Formula & Space group & System & Theory & E_surf [J m⁻²] \\
\hline
willemite-type Zn₂GeO₄ & - & (3-1-21) face & r²SCAN & 1.12 \\
AlSiCN & Pmn21 & (110) surface & r²SCAN & 2.47 \\